Calculated properties

[r2SCAN+D3(BJ)] NbRu3Si2 [P4/mmm] (remark: doubtful): near-Fermi-level density of states (DOS, window half-width ≈ 0.4 eV) = 0.485 states/eV per atom
[EV93] intermetallic Pt2PdNi3 [C2]: near-Fermi-level density of states (DOS, window half-width ≈ 0.4 eV) = 1.328 states/eV per atom, spin polarisation near the Fermi level = -56.39 %, maximum spin magnetic moment on a single atom = 0.857 μ_B
[BEEF-vdW] intermetallic AuAg12Sn6 [R-3], neutral interstitial silver (Ag_i), 38-atom host supercell: near-Fermi-level density of states (DOS, window half-width ≈ 0.4 eV) = 0.297 states/eV per atom
[BEEF-vdW] Pt3TeS2Se3 [P3m1], neutral platinum-on-selenium antisite (PtSe) (site 2 of 3), 36-atom host supercell: near-Fermi-level density of states (DOS, window half-width ≈ 0.4 eV) = 0.259 states/eV per atom
[HISS] scandium iridium rhodium boride Sc2Ir3Rh3B4 [P2/m], platinum incorporated on the iridium sublattice (PtIr) (site 1 of 2), sublattice concentration 1/6: near-Fermi-level density of states (DOS, window half-width ≈ 0.4 eV) = 0.197 states/eV per atom
[r²SCAN] B27-titanium monoboride, gallium incorporated on the boron sublattice (GaB), dopant: Ga, 12.5%: near-Fermi-level density of states (DOS, window half-width ≈ 0.4 eV) = 0.480 states/eV per atom
[HSE06+D3(BJ)] ordered NbWS3.5Te0.5 [P3m1]: near-Fermi-level density of states (DOS, window half-width ≈ 0.4 eV) = 0.311 states/eV per atom, modulus of rigidity (Hill average) = 29.30 GPa, VRH Young's modulus = 77.15 GPa, elastic stiffness coefficient c11 = 169.1 GPa, elastic stiffness coefficient c12 = 93.93 GPa, elastic stiffness coefficient c13 = 19.41 GPa
[r²SCAN] Pt3Cu5 [R-3m], Ni substituting for Pt, 1 in 12: near-Fermi-level density of states (DOS, window half-width ≈ 0.4 eV) = 0.514 states/eV per atom